formula & space group & functional & remark & result & measured \\
\hline
Hf3TiC2N2 & P4mm & r2SCAN+SOC & - & N(E) within ~0.2 eV of EF 0.235 states/eV per atom & - \\
BiSbTe3 & Pmn21 & r2SCAN+D3(BJ) & - & volume per atom 34.4 Å3/atom & - \\
Ta₂Se & P4/nmm & HSE06+D3(BJ) & - & N(E) within ~0.2 eV of EF 0.356 states/eV per atom & - \\
Co₂BaSbAs & I4mm & r2SCAN & doubtful: the cells may be in different spin or electronic states, so their differences needn't come from the stated change & formation energy per atom -0.48 eV atom⁻¹ & - \\
AgK₃O₂ & Ibam & r2SCAN & - & theoretical density 3.497 g cm⁻³; mean nearest-neighbor separation 2.375 Å; unit-cell edge length a 6.033 Å; lattice parameter b 11.89 Å; length of lattice vector c 6.808 Å; average nearest-neighbor distance at the 4-coordinate K site 2.726 Å & AgK3O2 (P212121): density 3.45 g/cm³ (single crystal) \\
PtAuAgIn & P42/mmc & HSE06 & - & theoretical energy gap 0.00 eV & - \\
Mg5STe4 & I-4m2 & MACE-MPA-0 (machine-learned potential) & - & formation energy per atom -0.98 eV atom⁻¹ & - \\
AgCu₃ & P6̄m2 & r2SCAN+rVV10 & - & theoretical energy gap 0.00 eV & - \\